KLiBe2Cl6 [R-3]; r2SCAN+rVV10; E_f -1.87 eV per atom
Mg2Ni2Sn [Immm]; DFT-r2SCAN; E_f -0.18 eV per atom